Compound; Symmetry; Case; Functional; Remark; Result
aqueous [Sc(OH)(H2O)5]²⁺; -; octahedral, singlet; B3LYP-D4/C-PCM with no outer waters; -; "O–H bond length of the H with the most positive partial charge 0.971 Å; zero-point energy correction 347.9 kJ mol⁻¹; CN_Sc 6"
aluminum nitride (AlN); P6₃mc, hexagonal; WZ, [101̄0] compression, other σij = 0; r²SCAN; -; minimum phonon frequency over q-points commensurate with a small supercell at a compressive strain of 12% (excluding acoustic modes at Γ, imaginary given as negative) 4.71 THz
a free-standing (10-10) film of 4 cation layers cut from hexagonal (P-3m1) La2O3; -; indexed on a 3.9 × 3.9 × 6.1 Å cell, bare; r2SCAN+rVV10; "not checked against measurements; it may have no barrier to the lower form; only metastable"; "interlayer separation Δz between cation planes 1 and 2 (plane 1 on the higher-vacuum-level side) 3.346 Å; interlayer separation Δz between cation planes 2 and 3 (plane 1 on the higher-vacuum-level side) 3.471 Å; interlayer separation Δz between cation planes 3 and 4 (plane 1 on the higher-vacuum-level side) 3.345 Å"
gaseous Ir(C2H4)2; -; name: bis(ethylene)iridium; B2GP-PLYP-D3(BJ)//ωB97X-D3(BJ); "not checked against measurements; a ground state's spin is unsure; the ion may have a lower form"; IE_ad 7.42 eV
gas-phase DEA reaction SnH₂Br + e⁻ → SnH₂⁻ + Br; -; -; PBE0-D3(BJ)//ωB97X-D3(BJ); not checked against measurements; 0 K thermochemical threshold energy 1.20 eV
the gas-phase reaction Al(N(CH3)2)2Br → AlH(N(CH3)2)Br + CH3NCH2; -; -; RPBE//PBE0-D3(BJ); not checked against measurements; ΔHr(T = 298 K) 119.7 kJ mol⁻¹
gaseous Si(NsBu2); -; name: (di-sec-butylamido)silicon; ωB97M-V//ωB97X-D3(BJ); -; "Si(3p) character of the hole left by vertical ionisation 92 %; √⟨r²⟩ of the orbital emptied upon vertical ionization 1.8 Å"
thermal ALD of Rh on Rh(111) from Rh(hfac)(CO)2, then CH3CH2I, then H2; -; doses: 10 Pa for 2 s then 100 Pa for 10 s then 100 Pa for 10 s, with 5 s purges, hfac: hexafluoroacetylacetonate; a mean-field microkinetic model on RPBE//rev-vdW-DF2 (worse than guessing on published processes); "this model missed its lab check; the model has no sink for the precursor's carbon, so any that stays limits growth; no growth of Rh, with solid C favoured; that may be false, as this functional puts deposition too far uphill; not yet steady"; net Rh deposition per ALD cycle at 200 °C 0.016 atoms/nm²